Simulation summary

According to r2SCAN+rVV10//rev-vdW-DF2, the surface reaction Si₂H₆* + Br* → SiH₃SiH₂* + HBr* on an Si/Ti-terminated C54-TiSi₂(131) slab in the a < b < c axis setting (remark: not checked against measurements; an adsorbate has partly split) has a reaction energy with each species adsorbed separately of 1.00 eV.
According to HSE06, a substitutional tantalum impurity at the hafnium site adjacent to a substitutional carbon impurity at the oxygen site in o-HfO₂ (Pca2₁, #29) (charge 0, spin 1/2, on the O site with 3 Hf at a mean 2.10 Å, about C1 symmetry, nucleus: O with 2 Hf at 2.05 to 2.16 Å and 1 Ta at 2.11 Å, 2.69 Å from the atom with the most spin) (remark: this charge is never the stable one; the electron may be partly the host's own) has a ¹⁷O principal hyperfine coupling constant (smallest in magnitude) of -3.03 MHz, a ¹⁷O principal hyperfine coupling constant (middle by magnitude) of -3.28 MHz, a principal component of A(¹⁷O) with the largest absolute value of -22.3 MHz and a core correction A_1c to the ¹⁷O Fermi-contact hyperfine coupling of 4.99 MHz.
At the RPBE//rev-vdW-DF2 level, the bond-breaking step N₂H₄* → NH₂NH* + hydrogen adatom on molybdenum (110) with a preadsorbed CO density of 12.5 nm⁻² (cell cross-section 1.12 nm^2) (remark: not checked against measurements) shows a reaction energy with each species adsorbed separately of -0.34 eV.
According to r2SCAN+rVV10 on rev-vdW-DF2 geometries, an ordered monolayer of the carboxylic acid C11H5F17O2 (R-COOH → RCOO* + ½ H2, R = 1H,1H,2H,2H-perfluorodecyl) on pristine RuAl(110) (coverage 2.28 molecules nm⁻², 2 per surface cell) (remark: not checked against measurements; r2SCAN+rVV10's magnetism here may be an artefact) has a grafting energy per molecule from the vapour onto the ungrafted surface (favourable when negative) of -2.08 eV and a Φ_bare of 4.82 eV.
At the ωB97M-V//ωB97X-D3(BJ) level, the vapor-phase ligand metathesis of Mo(CH₃)Cl₄ with Al(CH₃)₃ giving Mo(CH₃)₂Cl₃ and Al(CH₃)₂Cl (remark: not checked against measurements) shows a H(products) − H(reactants) at 298 K of -91.0 kJ/mol, a ΔG_rxn (100 °C, 1 bar) of -89.1 kJ/mol, a ΔG_rxn (200 °C, 1 bar) of -89.2 kJ/mol, a ΔG_rxn (300 °C, 1 bar) of -89.5 kJ/mol and a ΔG_rxn (400 °C, 1 bar) of -89.8 kJ/mol.
According to TASK on r2SCAN geometries, anatase-phase TiO₂ (space group I41/amd) with 1.56% of the O atoms replaced by F (9.1×10²⁰ cm⁻³) (periodic charge-neutral doping, pristine r2SCAN lattice constants, SOC not included) (remark: not checked against measurements) has an E_F − E_C (undoped host with the same number of electrons in jellium) of 0.303 eV.
At the r2SCAN with semicore states level, an O atom (bonded to 2 Ga at 1.79 to 1.82 Å) in amorphous oxide of In and Ga in the atomic ratio 1:5 (quenched sample no. 4, free of defects) (remark: such values missed their lab check; a learned potential made the glass) shows a ¹⁷O C_Q of -6.76 MHz.
According to LDA, (La, W) co-doped anatase TiO₂ (2 La_Ti + 1 W_Ti in 8 f.u.) (lowest-energy configuration found, relaxed to zero stress, space group P1, parent anatase axes with a ≤ b, single domain at 0 K and constant strain) (remark: the same calculation in r2SCAN+rVV10 missed its lab check; the anatase cell is probably only metastable; the anatase cell is partly reconstructed) has an a-axis relative permittivity between −1 and +1 MV/cm of 24.1, a ΔP_a at E = 1 MV/cm (stiffer polarity) of 2.04 μC cm⁻², an energy storage density at 1 MV/cm along the a axis, in the stiffer sense of 1.01 J/cm³, a P(1 MV/cm) − P(0) along a in the softer sense of 2.05 μC cm⁻² and an energy storage density at 1 MV/cm along the a axis, in the softer sense of 1.02 J/cm³.